Simulation summary

Cu4Cd2Zn in R-3, #148 by a learned potential, quasi-harmonic to first order, on a structure that the potential relaxed and DFT didn't → orientationally averaged coefficient of linear thermal expansion α at 300 K from a machine-learned interatomic potential 19.5 ×10⁻⁶ K⁻¹, mean Grüneisen constant at 300 K using a machine-learned force field 2.20, thermal pressure coefficient at 300 K from a machine-learning potential 6.03 MPa/K, αa(300 K) from a machine-learned interatomic potential 19.5 ×10⁻⁶ K⁻¹, linear thermal expansion coefficient along the b axis at 300 K from a machine-learned potential 19.5 ×10⁻⁶ K⁻¹, linear thermal expansion coefficient αc at 300 K calculated with a machine learning interatomic potential 19.4 ×10⁻⁶ K⁻¹